First-principles data

elpasolite-type F6FeH8N2Na by HSE06 → calculated bandgap 5.25 eV
F5VZn in C2/c, monoclinic by HSE06 → calculated bandgap 3.75 eV
titanium(III) oxybromide in Pmmn, orthorhombic by r2SCAN+U+rVV10 → calculated bandgap 1.30 eV; vs experiment: band gap 1.65 eV
ErLiO8W2 in P2/c, monoclinic by HSE06 (remark: 4f levels left out) → calculated bandgap 5.10 eV
K2NiF4-type FeO4Sr2 by HSE06 → calculated bandgap 0.00 eV
aluminium monotelluride in R-3m, rhombohedral by HSE06 → calculated bandgap 1.58 eV
GdWO4Cl in C2/m by HSE06 → calculated bandgap 4.58 eV
BiIn3Te in P2_1/m, monoclinic by HSE06 → calculated bandgap 0.00 eV
Ga12La4Pd in Im-3m, cubic by r2SCAN → calculated bandgap 0.00 eV
Au2HfZn in P4/mmm, tetragonal by r2SCAN → calculated bandgap 0.00 eV
AlS5SnSr2 in Cmc2_1, orthorhombic by HSE06 → calculated bandgap 0.00 eV
ordered Cs1.5K0.5CuCl3 in P-3m1, trigonal by HSE06 → calculated bandgap 3.71 eV